Computed values

According to HSE06 hybrid DFT, substitutional N next to substitutional Sn in cubic C [Fd-3m] (charge 0, spin 1/2, about Cs symmetry, nucleus: C with 4 C at 1.53 to 1.54 Å, 3.72 Å from the atom with the most spin, mean of 2 alike) has an isotropic ¹³C hyperfine coupling constant of 13.2 MHz, an axial component b of the carbon-13 hyperfine tensor (A∥ = a + 2b) of 1.25 MHz, a site spin magnetisation (Voronoi-cell integration) of 0.010 electrons, a PAW-sphere s spin population of the atom of 0.002 electrons and a PAW-sphere p spin population of the atom of 0.005 electrons.
According to DD-PBE0 on HSE06 geometries, Ca replacing Si in 4H-SiC (4H polytype, charge 0, spin 1, on the quasi-cubic site of Si, about Cs symmetry, nucleus: C with 4 Si at 1.87 to 1.90 Å, 2.76 Å from the atom with the most spin, mean of 2 alike) has an isotropic ¹³C hyperfine coupling constant of 7.41 MHz, an axial component b of the carbon-13 hyperfine tensor (A∥ = a + 2b) of 3.53 MHz and a site spin magnetisation (Voronoi-cell integration) of 0.061 electrons.